polar orthorhombic (Pca21) Hf0.5Zr0.5O2 with Al on 12.5% of the cation sites, Ge on 6.25% of the cation sites and compensating vacancies on 3.12% of the O sites, stress-free, one quasi-random Hf13Zr13Al4Ge2O62 cell; PBEsol (remark: the polar phase is strongly distorted); mean static relative permittivity at constant strain: 24.0; ε_a at fixed strain (static, long axis): 20.4; low-frequency dielectric constant along [010], clamped cell: 24.5; clamped static relative permittivity along the polar axis c: 27.0
amorphous In-Ga-Zn-O (In:Ga:Zn = 4:2:3), O atom (neighbours Ga at 1.89 Å (which has 4 O), In at 2.08 Å (5 O), In at 2.21 Å (6 O); H at 1.86 Å; 1.86 Å from the defect) at interstitial H (charge 0; as H on metal; nearest metals In at 2.0 Å, In at 2.2 Å, Ga at 2.3 Å, In at 2.5 Å and In at 3.3 Å); HSE06 on r2SCAN geometries (remark: a learned potential made the glass; this form is never the stable one in HSE06); isotropic ¹⁷O hyperfine constant a_iso: -69.0 MHz; smallest-magnitude principal value of the ¹⁷O hyperfine tensor: -34.0 MHz; intermediate-magnitude principal value of the ¹⁷O hyperfine tensor: -35.0 MHz; principal ¹⁷O hyperfine coupling constant of largest magnitude: -138 MHz
β-Si3N4(0001) with 6.0 Cl and 6.0 NH per nm², etch step (*N)2(*NH)SiCl + HCl(g) → (*N)2SiCl2···*NH2 (HCl adding across the Si-N back bond (to *NH)), 1.50 nm² cell; transition-state theory on HSE06-D3(BJ)//r2SCAN+rVV10 (remark: r2SCAN+rVV10 missed its lab check on barriers); log10 reaction rate (s⁻¹ per free site, from gas, 1 Torr, 25 °C): -30.6; log10 reaction rate (s⁻¹ per free site, from gas, 1 Torr, 250 °C): -16.7; log10 reaction rate (s⁻¹ per free site, from gas, 1 Torr, 600 °C): -9.2; common logarithm of the rate coefficient in s⁻¹ for crossing the barrier from the adsorbed state at 25 °C: -24.5; common logarithm of the rate coefficient in s⁻¹ for crossing the barrier from the adsorbed state at 250 °C: -9.6
TaP [I41md], unsupported nanowire of diameter 0.6 nm with its axis along [100], made, wire stoichiometry Ta3P3, 6 atoms in the 1D unit cell, temperature 300 K, axial current flow; RPBE on rescaled r2SCAN geometries (remark: not checked against measurements); ballistic-limit conductance (chemical potential shift Δμ = -0.2 eV): 4.99 G₀; ballistic-limit conductance (chemical potential shift Δμ = -0.1 eV): 5.00 G₀; ballistic-limit conductance (chemical potential shift Δμ = +0.1 eV): 4.99 G₀; ballistic-limit conductance (chemical potential shift Δμ = +0.2 eV): 4.72 G₀